First-principles data

* low-density non-crystalline InGaZnO4 (mass density 5.53 g/cm³), O atom (bonded to 2 In and 2 Zn; 2.70 Å from the defect) at interstitial H (charge +1; as a hydroxyl; nearest metals In at 2.6 Å, In at 2.6 Å, Ga at 2.8 Å, Zn at 3.1 Å and In at 3.1 Å): LAK on r2SCAN geometries (remark: such values missed their lab check; a learned potential made the glass; includes a lasting rearrangement of the glass) quadrupole coupling C_Q of ¹⁷O 2.34 MHz